DFT (r2SCAN) run on BeKAs (space group P6_3/mmc, hexagonal) finished: magnetic moment per atom = 0.00 μB/atom
r2SCAN0 run on BeSiF6 (space group R-3) finished: magnetic moment per atom = 0.00 μB/atom
DFT (r2SCAN) run on Eu3HF5 (space group Imm2, orthorhombic) finished: magnetic moment per atom = 2.33 μB/atom
DFT (r2SCAN) run on SrMgTiO4 (space group P4/nbm) finished: magnetic moment per atom = 0.00 μB/atom
r2SCAN+rVV10 run on K3Cu3Sb2 (space group R-3m) finished: magnetic moment per atom = 0.00 μB/atom
DFT (r2SCAN) run on TmCsO2 (space group P6_3/mmc, hexagonal) (remark: 4f moments left out) finished: magnetic moment per atom = 0.00 μB/atom
DFT (r2SCAN) run on AlNaTe2 (space group P-4m2, tetragonal) finished: magnetic moment per atom = 0.00 μB/atom
DFT (r2SCAN) run on BiRh2Mn (space group Fm-3m, cubic) finished: magnetic moment per atom = 1.45 μB/atom